Simulation summary

compound & system & functional & remark & result \\
\hline
F-covered AlN(0001) (3 F per 4 topmost Al) & surface Al atom (bonded to 3 N, and to O of the adsorbate; 1.7 Å below the adsorbate-free surface's top heavy atom) beside intact adsorbed EtOH, adsorbed at an areal density of 1.00/nm² & HSE06 ΔSCF on r2SCAN+rVV10 geometries & its lab check passed, but had no case like this; the slab has an unscreened polarization field; the slab's own field lowers the top's lines by roughly 0.55 eV against the substrate's; a bond of the surface opens & Al 2p3/2 binding energy shift relative to the substrate peak 0.30 eV \\
pristine α-Al$_2$O$_3$(0001) & surface Al atom (bonded to 3 O, and to F of the adsorbate; 0.3 Å above the adsorbate-free surface's top heavy atom; one of 3 alike) beside the adsorbed product of the step WF5* → WF4* + F* (earlier: WF6 dissociates at its bond to F), adsorbed at an areal density of 0.73/nm² & PBEsol ΔSCF on r2SCAN+rVV10 geometries & its lab check passed, but had no case like this; the product may have lower forms & Al 2p3/2 binding energy shift relative to the substrate peak 0.79 eV \\
amorphous HfO$_2$ with 6.7 OH groups/nm² & Al atom (bonded to 3 N, and to O of the surface) of intact adsorbed Al(NMe2)3, adsorbed at an areal density of 0.84/nm² & r2SCAN ΔSCF on r2SCAN+rVV10 geometries & not checked against measurements; one small patch, and a learned potential made the glass; at best metastable, as a reacted form is lower & core-level Al 2p3/2 binding-energy shift (relative to Al bonded to 3 N in gaseous Al(NMe2)3) -0.56 eV; initial-state part of the Al 2p3/2 shift (relative to Al bonded to 3 N in gaseous Al(NMe2)3) 0.34 eV; final-state (screening) part of the Al 2p3/2 shift (relative to Al bonded to 3 N in gaseous Al(NMe2)3) -0.90 eV \\
bare β-Ga2O3(010) & Al atom (in C2H6Al; bonded to 2 C, and to 2 O of the surface) of reacted AlMe3 (split into C2H6Al (on Ga and O) and CH3 (on Ga)), coverage 0.73 per nm² & r2SCAN ΔSCF on r2SCAN+rVV10 geometries & not checked against measurements; the surface is metastable, as it has a lower form; other products may be lower & binding-energy shift ΔE$_B$ of the Al 2p3/2 level relative to Al with 3 C neighbors in gaseous Me3Al 0.77 eV; initial-state part of the Al 2p3/2 shift relative to Al bonded to 3 C in gaseous AlMe3 2.06 eV; core-hole screening contribution to the Al 2p3/2 BE shift, referenced to Al bonded to 3 C in gaseous Al(CH3)3 -1.29 eV \\
β-Si$_3$N$_4$ (0001) with surface densities of 6.0 nm⁻² for OH and 6.0 nm⁻² for NH & Al atom (bonded to O and 2 C, and to O of the surface) of intact adsorbed AlMe2(OiPr), adsorbed at an areal density of 0.67/nm² & PBEsol ΔSCF on r2SCAN+rVV10 geometries & not checked against measurements; the surface is metastable, as it has a lower form & Al 2p3/2 core-level shift relative to Al bonded to O and 2 C in gas-phase AlMe2(OiPr) -0.90 eV \\
bare GaN(10-10) & Al atom (in C4H10AlO; bonded to O and C, and to 2 N and Ga of the surface) of reacted AlMe2(OiPr) (split into C4H10AlO (on Ga and N) and CH3 (on Ga)), coverage 1.01 per nm² & r2SCAN ΔSCF on r2SCAN+rVV10 geometries & not checked against measurements; other products may be lower & Al 2p3/2 core-level shift relative to Al bonded to O and 2 C in gas-phase AlMe2(OiPr) -0.52 eV; initial-state part of the Al 2p3/2 shift (relative to Al bonded to O and 2 C in gaseous AlMe2(OiPr)) 1.23 eV; final-state part of the Al 2p3/2 core-level shift relative to Al bonded to O and 2 C in gas-phase AlMe2(OiPr) -1.75 eV \\
bare Cu(100) & Al atom (in C2H6Al; bonded to 2 C, and to 4 Cu of the surface) of the adsorbed product of the step AlMe3 → AlMe2* + Me*, coverage 0.99 per nm² & RPBE ΔSCF on r2SCAN+rVV10 geometries & not checked against measurements; the product may have lower forms & core-level Al 2p3/2 binding-energy shift (relative to Al bonded to 3 C in gaseous AlMe3, after adding the adsorbate-free surface's work function) -2.51 eV \\
surface-hydroxylated m-ZrO$_2$($\bar{1}$11) (4.5 OH_br/nm²) & Al atom (in CH3AlCl; bonded to C and Cl, and to 2 O of the surface) of the adsorbed product of the step O-H* + AlMe2Cl → O-AlMeCl* + CH4, adsorbed at an areal density of 0.75/nm² & r2SCAN ΔSCF on r2SCAN+rVV10 geometries & not checked against measurements; the product may have lower forms & chemical shift of the aluminum 2p3/2 binding energy relative to aluminum bound to 2 C and Cl in vapour-phase dimethylaluminium chloride -2.41 eV; Al 2p3/2 initial-state shift with respect to Al bound to 2 C and Cl in the gas-phase AlMe2Cl molecule -1.01 eV; final-state (screening) contribution to the Al 2p3/2 core-level shift relative to Al bonded to 2 C and Cl in gaseous AlMe2Cl -1.40 eV \\
α-cristobalite SiO2(101) with 4.9 single silanols per nm² & Al atom (in CH4Al; bonded to H and C, and to 2 O of the surface) of the adsorbed product of the step O-AlMe(OiPr)* → O-AlHMe* + Me2C=O (earlier: AlMe2(OiPr) monomer binds at O-H and loses Me as CH4), coverage 0.61 per nm² & HSE06 ΔSCF on r2SCAN+rVV10 geometries & not checked against measurements; the product may have lower forms & Al 2p3/2 core-level shift relative to Al bonded to O and 2 C in gas-phase AlMe2(OiPr) -0.13 eV \\
bare Ge(100), with buckled dimers (p(2×2)) & Al atom (in C4H10AlO; bonded to O and C, and to 2 Ge of the surface) of the adsorbed product of the step AlMe2(OiPr) → AlMe(OiPr)* + Me*, coverage 0.78 per nm² & r2SCAN ΔSCF on r2SCAN+rVV10 geometries & not checked against measurements; the product may have lower forms & Al 2p3/2 core-level shift relative to Al bonded to O and 2 C in gas-phase AlMe2(OiPr) -0.75 eV; initial-state part of the Al 2p3/2 shift (relative to Al bonded to O and 2 C in gaseous AlMe2(OiPr)) 2.03 eV; final-state part of the Al 2p3/2 core-level shift relative to Al bonded to O and 2 C in gas-phase AlMe2(OiPr) -2.78 eV \\